DFT results

## Cu2CdGeSe4 in Pc
r2SCAN meta-GGA results
lattice parameter a: 6.636 Å
lattice parameter b: 6.988 Å
unit cell dimension c: 10.38 Å

## Au4InGa2 in R-3m
HSE06 hybrid DFT results
remark: doubtful: it includes the strain energy of another functional's geometry
formation enthalpy: -0.10 eV per atom

## CaPt2GeSi in P4/nmm, (100) surface, 12.7 Å film
rev-vdW-DF2 results
remark: doubtful: it includes the strain energy of another functional's geometry
surface energy: 1.00 J/m²

## CuRuYLa in F-43m
r2SCAN meta-GGA results
near-Fermi-level density of states (DOS, window half-width ≈ 0.2 eV): 0.638 states/eV per atom
average Fermi velocity: 4.855 10⁵ m/s

## TiZnBi, (001) film, about 14 Å thick ({001} on the underlying tetragonal axes), with As for the outermost Bi
GGA-PBEsol results
E_vac − EF: 4.03 eV

## In4AlN5 in Cm, (010) surface, 6.9 Å film
r2SCAN meta-GGA results
CBM depth below vacuum: 4.46 eV

## La2PtSe in P63/mmc
r2SCAN meta-GGA results
formation enthalpy: -1.69 eV per atom

## Zr2Pt3NiSi4 in P-4m2, neutral Pt vacancy (5-fold site), 40-atom cell, from the pure elements
WC results
remark: doubtful: it includes the strain energy of another functional's geometry
defect formation energy: 3.23 eV